{"compound": "Si2ON2", "space_group": "Cmc21", "system": "B on N's site", "method": "r2SCAN with HSE06 band edges", "remark": "an unsure finite-size correction; a charge may not be stable; the host's gap may be too narrow", "(3+/2+) thermodynamic transition level above the valence band edge [eV]": 0.57, "(3+/2+) thermodynamic transition level below the conduction band edge [eV]": 6.05}
{"compound": "gas-phase ion-pair process e⁻ + Si(NCO)2 → Si(NCO)⁺ + NCO⁻ + e⁻", "method": "r2SCAN-D4//ωB97X-D3(BJ)", "remark": "not checked against measurements", "0 K thermochemical limit for the reaction [eV]": 8.36}
{"compound": "dissociative ionization of gaseous SeHBr into SeBr + H⁺ + 2 e⁻ by electron impact", "method": "CCSD(T)//ωB97X-D3(BJ)", "remark": "not checked against measurements", "0 K thermochemical limit for the reaction [eV]": 16.59}
{"compound": "HfO2:Sr (Pca2₁, Sr on 6.25% of cation sites, 3.12% of O sites vacant for charge balance), dopants filling adjacent (010) cation planes in turn", "system": "fully relaxed (zero stress), Hf30Sr2O62 supercell, single ferroelectric domain, Voigt axes 1 ∥ long lattice vector and 3 ∥ P counted from fluorite", "method": "LDA", "remark": "not checked against measurements", "second-order elastic constant C44 [GPa]": 90, "second-order elastic constant C55 [GPa]": 81, "second-order elastic constant C66 [GPa]": 115}
{"compound": "Co(CH3NC(CH3)NCH2) bound to the mixed Al–Co termination of CoAl(110)", "method": "optB88-vdW//rev-vdW-DF2", "remark": "the same calculation in rev-vdW-DF2 missed its lab check; the program warned about an electronic state", "E_f (vs. Co(s), CH4(g), NH3(g), H2(g)) [eV]": 3.99}
{"compound": "an adlayer of atomic O on Ir(111)", "system": "1.03 nm² cell", "method": "r2SCAN+rVV10//rev-vdW-DF2", "remark": "the surface itself rearranges", "E_f per adsorbate at 15.5 nm⁻² (average, referenced to O2(g)) [eV]": -1.26}
{"compound": "monoclinic hafnium dioxide", "space_group": "P2_1/c", "system": "Ag-for-Hf substitution (AgHf), lowest-energy configuration for each charge state", "method": "DD-r2SCAN", "remark": "not checked against measurements", "(2-/3-) thermodynamic transition level above the valence band edge [eV]": 3.47, "pressure coefficient of the (-2/-3) transition level relative to the valence band maximum [meV/GPa]": 39, "∂(E_CBM − ε(-2/-3))/∂P [meV/GPa]": -32}
{"compound": "SiCl2OC(CH3)(CHC(CH3)(O)) adsorbed on Si-terminated CoSi2(111)", "method": "RPBE//rev-vdW-DF2", "remark": "the same calculation in rev-vdW-DF2 missed its lab check", "formation energy relative to CH4(g), H2O(g), SiH4(g), HCl(g) and H2(g) [eV]": 4.62}